Within HSE06, a Si dangling bond (backed by two Si and one Ge, a centre of the Pb family) near the interface of SiO₂ layer on Si₀.₅Ge₀.₅(001) strained to match silicon in-plane (0.9 Å into the Si0.5Ge0.5 from interface 1, total charge 0, reaction: Si• + H2O → Si-OH + H) (remark: one path at one site in one model; the bonds that change differ from those named; the released atom ends up bonded, not free; may include a change elsewhere in the stack; not checked against measurements) is found to have an activation energy for the reverse reaction, E_a,r of 1.15 eV. an O vacancy near the a-Al₂O₃/ZnO(112̄0) interface (2.1 Å into the amorphous Al2O3 from interface 1, total charge +2, reaction: H in the O vacancy + H on a nearby anion → the vacancy + H2) was studied in HISS (remark: one path at one site in one model; only one step of a longer route, starting from an intermediate; not checked against measurements), where its activation energy for the reverse reaction, E_a,r equals 0.50 eV. Within r²SCAN+rVV10, the reaction MoO2Cl2 → MoO2Cl* + Cl* (dissociative adsorption) on uncovered Ti(0001) surface (A = 1.19 nm² per surface cell) (remark: this method missed its lab check on barriers; a higher saddle may lie on the way; a lower path may exist; other bonds change too; r2SCAN+rVV10's magnetism here may be an artefact; the saddle covers only a later part of the step; the saddle covers only part of the step) is found to have a backward reaction barrier of 0.32 eV. vacant O site near the junction of Si₄O₅N₂ with the (001) surface of Si (4.7 Å into the amorphous Si4O5N2 from interface 1, total charge 0, reaction: among the atoms of Si-Si + HF, a step that breaks F-H and forms Si-H and Si-F) was studied in HSE06 (remark: one path at one site in one model; a more direct path may be much lower; the products have a lower arrangement; not checked against measurements), where its activation energy for the reverse reaction, E_a,r equals 4.10 eV. a Si dangling bond (backed by one Ge, one O and one Si) near the interface of HfO₂/SiO₂ on Si₀.₇₅Ge₀.₂₅(001) strained to Si (0.6 Å into the Si0.75Ge0.25 from interface 1, the upper (001) face of Si0.75Ge0.25 against SiO2, total charge +1, reaction: Si-H → H in one of that atom's back bonds) was studied in HISS (remark: one path at one site in one model; the end is hardly a minimum; the same calculation in HSE06 missed its lab check), where its activation energy for the reverse reaction, E_a,r equals 0.05 eV. Within r²SCAN, a near-interface dangling-bond defect on a C atom bonded to three Si atoms, in SiO₂ on the polar (0001)/(000-1) surfaces of 4H-SiC (0.8 Å into the 4H-SiC from interface 2, the C face, (000-1), of 4H-SiC against SiO2, total charge +1, reaction: C-F → bare C + F in a nearby bond) (remark: one path at one site in one model; not checked against measurements) is found to have an activation energy for the reverse reaction, E_a,r of 0.22 eV. Within HSE06-D3(BJ)//r²SCAN+rVV10, the reaction O-H* + O-SnMe(NMe2)2* → (O)2SnMe(NMe2)* + HNMe2 (later ligand exchange; following O-H* + SnMe(NMe2)3 → O-SnMe(NMe2)2* + HNMe2; the grafted Sn is bonded to one O and one OH of the surface) on hydroxylated rutile SnO2(110), with 4.7 terminal OH and 4.7 bridging OH per nm² (1.29 nm² cell) (remark: r2SCAN+rVV10 missed its lab check on barriers; other bonds change too; sensitive to the slab's thickness) is found to have a reverse activation energy from the adsorbed products of 0.43 eV and a maximum uphill energy along the full pathway through desorption, from any state to any later one of 0.78 eV. Within rev-vdW-DF2//r²SCAN+rVV10, the etch step (*Si)(*SiH)Si(OH)2 + H2O(g) + NH3(g) → (*Si)Si(OH)3 + *SiH2 + NH3(g) (H2O breaking the Si-Si chain bond, with NH3 as the proton's relay; once the site has reacted with 1 H2O) on Si(110) surface with each topmost Si atom bonded to one H atom (simulation cell of 1.25 nm²) (remark: r2SCAN+rVV10 missed its lab check on barriers; a higher saddle may lie on the way; other bonds change too; the saddle covers only a later part of the step; the saddle covers only part of the step) is found to have an E_a,rev (from an intermediate) of 1.41 eV. Within RPBE, a Si dangling bond (backed by three Si, a centre of the Pb family) near the interface of SiO₂ layer on Si₀.₇₅Ge₀.₂₅(110) strained to match silicon in-plane (0.7 Å into the Si0.75Ge0.25 from interface 2, total charge 0, reaction: Si• + H2O → Si-OH + H) (remark: one path at one site in one model; the bonds that change differ from those named; the released atom ends up bonded, not free; the products have a lower arrangement; not checked against measurements) is found to have an activation energy for the reverse reaction, E_a,r of 0.54 eV. a onefold-coordinated O atom bonded to a single Hf near the interface of amorphous HfO₂ on monolayer WS₂ (1.4 Å into the amorphous HfO2 from interface 1, total charge 0, reaction: O-H → bare O + H on a nearby anion) was studied in RPBE (remark: one path at one site in one model; the end is hardly a minimum; not checked against measurements), where its activation energy for the reverse reaction, E_a,r equals 0.00 eV and its energy difference between final and initial states, E_f − E_i equals 0.73 eV. an interfacial Ge dangling bond (Si₂Ge back-bonds) at SiO₂ on unstrained Si₀.₂₅Ge₀.₇₅(001) (0.9 Å into the Si0.25Ge0.75 from interface 1, total charge 0, reaction: Ge• + H2O → Ge-OH + H) was studied in RPBE (remark: one path at one site in one model; the released atom ends up bonded, not free; the products have a lower arrangement; not checked against measurements), where its activation energy for the reverse reaction, E_a,r equals 0.39 eV and its energy difference between final and initial states, E_f − E_i equals 0.54 eV. Within RPBE, a vacant O site near the interface of orthorhombic-phase HfO₂(100) on amorphous SiO₂ (1.9 Å into the amorphous SiO2 from interface 1, total charge 0, reaction: Si-Si + H2 → Si-H + H-Si) (remark: one path at one site in one model; may include a change elsewhere in the stack; the products have a lower arrangement; not checked against measurements) is found to have an activation energy for the reverse reaction, E_a,r of 1.78 eV and an energy difference between final and initial states, E_f − E_i of 0.72 eV. an In dangling bond (backed by two As and one O) near the interface of HfO2 on In-terminated InAs(001) (0.3 Å into the InAs from interface 1, the upper cation-terminated (001) face of InAs against HfO2, total charge 0, reaction: In• + NH3 → In-NH2 + H) was studied in HSE06 (remark: one path at one site in one model; the released atom ends up bonded, not free; not checked against measurements), where its activation energy for the reverse reaction, E_a,r equals 0.92 eV. Within rev-vdW-DF2//r²SCAN+rVV10, the etch step *AsH2 + *AsH → *As + AsH3(g) (AsH3 forming from AsH2 and a neighbouring AsH; once the site has reacted with 3 HF) on clean (110) facet of GaAs (simulation cell of 1.35 nm²) (remark: not checked against measurements; a higher saddle may lie on the way; the initial surface may have a lower form; the product's form varies between like surfaces; the reference surface relaxed to a lower form; the saddle covers only a later part of the step; the saddle covers only part of the step) is found to have a reverse activation energy relative to the adsorbed products of 1.13 eV. Within RPBE, a Ge dangling bond back-bonded to three Ge atoms near the SiO₂/Ge(001) interface (0.7 Å into the Ge from interface 1, total charge 0, reaction: Ge• + NH3 → Ge-NH2 + H) (remark: one path at one site in one model; the released atom ends up bonded, not free; the bonds that change differ from those named; the end differs between HSE06 and r2SCAN; not checked against measurements) is found to have an activation energy for the reverse reaction, E_a,r of 0.99 eV. Within RPBE//r²SCAN+rVV10, the etch step *RuO3 + *O → RuO4(g) (the Ru is an adatom, and takes O from the terrace) on Ru(0001) with its terrace covered by 1.0 O per nm² (surface area of 1.01 nm² per cell) (remark: not checked against measurements; a higher saddle may lie on the way; a structure isn't fully relaxed; its electronic state is in doubt; the saddle may be that of another motion) is found to have a reverse activation energy from the adsorbed products of 0.00 eV. Within RPBE//r²SCAN+rVV10, the etch step (*O)2SiF2 + HCl(g) + NH3(g) → (*O)SiClF2 + *OH + NH3(g) (HCl breaking the Si-O back bond, with NH3 as the proton's relay; once the site has reacted with 1 HF) on amorphous SiO2 with 4.1 OH per nm² (at the Si that starts bonded to F at 1.57, F at 1.58, O at 1.60 and O at 1.61 Å, whose 1.61 Å bond breaks, 1.45 nm² cell) (remark: r2SCAN+rVV10 missed its lab check on barriers; a higher saddle may lie on the way; one patch of a glass that a learned potential made; one site of one small amorphous model; the product is barely a minimum; the saddle covers only a later part of the step; the saddle covers only part of the step; the surface is metastable, as it has a lower form) is found to have a reverse activation energy relative to the adsorbed products of 0.14 eV. The reaction O-H* + SiH(NMe2)3 → O-SiH(NMe2)2* + HNMe2 (first ligand exchange) on hydroxylated anatase TiO₂(001) with 4.7 terminal OH/nm² (A = 1.28 nm² per surface cell) was studied in RPBE//r²SCAN+rVV10 (remark: r2SCAN+rVV10 missed its lab check on barriers; a barrierless path may exist; a higher saddle may lie on the way; a lower path may exist; the saddle covers only a later part of the step; the saddle covers only part of the step), where its reverse activation energy from the adsorbed products equals 0.52 eV. The reaction GeH4(g) → GeH3* + H* (dissociative adsorption; GeH3 goes to the B atom and H to the Ge atom) at the two atoms of one dimer (bare Ge and bare B) on clean Ge(001)-2x1 (A = 2.56 nm² per surface cell) was studied in r²SCAN+rVV10 (remark: this method missed its lab check on barriers; a barrierless path may exist; one fragment hasn't reached its own site; other bonds change too; the saddle may be that of another motion), where its backward reaction barrier equals 0.94 eV. a Si dangling bond back-bonded to three Si atoms near the HfO₂/Si(001) interface (0.6 Å into the Si from interface 1, the upper (001) face of Si against HfO2, total charge 0, reaction: Si-H → bare Si + H on a nearby anion) was studied in RPBE (remark: one path at one site in one model; the end is hardly a minimum; the same calculation in HSE06 missed its lab check), where its activation energy for the reverse reaction, E_a,r equals 0.02 eV and its energy difference between final and initial states, E_f − E_i equals 0.79 eV. The reaction O-Zr(NMe2)3* + H2O → O-Zr(NMe2)2(OH)* + HNMe2 (co-reactant's ligand exchange; following O-H* + Zr(NMe2)4 → O-Zr(NMe2)3* + HNMe2; the grafted Zr is bonded to one O and two OH of the surface) on hydroxylated h-La₂O₃(0001) with 10.0 OH/nm² (A = 1.20 nm² per surface cell) was studied in r²SCAN+rVV10 (remark: this method missed its lab check on barriers; a higher saddle may lie on the way; the saddle covers only a later part of the step; the saddle covers only part of the step), where its reverse activation energy from the adsorbed products equals 0.01 eV. Within RPBE//r²SCAN+rVV10, the reaction O-H* + O-Sn(NMe2)3* → (O)2Sn(NMe2)2* + HNMe2 (later ligand exchange; following O-H* + Sn(NMe2)4 → O-Sn(NMe2)3* + HNMe2; the grafted Sn is bonded to one O of the surface) on hydroxylated bixbyite In2O3(111), with 3.4 bridging OH per nm² (1.78 nm² cell) (remark: r2SCAN+rVV10 missed its lab check on barriers; a higher saddle may lie on the way; the saddle covers only a later part of the step; the saddle covers only part of the step) is found to have a reverse activation energy from the adsorbed products of -0.04 eV. The reaction O-H* + SiH3(NiPr2) → O-SiH3* + HNiPr2 (first ligand exchange) on hydroxylated monoclinic HfO₂ (1̄11) with terminal OH, bridging OH and H₂O densities of 2.3, 2.3 and 2.3 nm⁻² respectively (A = 1.31 nm² per surface cell) was studied in RPBE//r²SCAN+rVV10 (remark: r2SCAN+rVV10 missed its lab check on barriers; a higher saddle may lie on the way; the by-product is still bonded), where its reverse activation energy from the adsorbed products equals 0.97 eV. Within r²SCAN+rVV10, the etch step *Zr + *OH + HF(g) + NH3(g) → *Zr-F + H2O(g) + NH3(g) (HF turning OH into H2O, with NH3 as the proton's relay) on hydroxylated monoclinic ZrO₂ (1̄11) surface with terminal OH, bridging OH and H₂O at 2.3, 2.3 and 2.3 nm⁻² (simulation cell of 1.33 nm²) (remark: not checked against measurements; a higher saddle may lie on the way; the product is barely a minimum; the saddle covers only a later part of the step; the saddle covers only part of the step) is found to have a reverse activation energy relative to the adsorbed products of 0.01 eV. near-interface V_N, SiO₂ on the polar faces of GaN (3.9 Å into the GaN from interface 1, the Ga face, (0001), of GaN against SiO2, total charge +1, reaction: the N vacancy + H2 → 2 H on its cations) was studied in r²SCAN (remark: one path at one site in one model; the H2 is bound to the site; the products have a lower arrangement; not checked against measurements), where its activation energy for the reverse reaction, E_a,r equals 1.92 eV and its energy difference between final and initial states, E_f − E_i equals -1.87 eV. Within rev-vdW-DF2//r²SCAN+rVV10, the reaction Zn (adatom) + Ga (top layer) → Zn (top layer) + Ga (adatom) (an adatom's exchange into the top layer) on clean (110) face of GaP (A = 1.25 nm² per surface cell) (remark: not checked against measurements) is found to have a backward reaction barrier of 1.35 eV.